## cerium iridium germanide (CeIr₂Ge₂) (P4/nmm), Ir-193 Mossbauer data
DFT (r2SCAN) results
site-averaged isomer shift δ_IS (rel. to Ir metal): 0.15 mm/s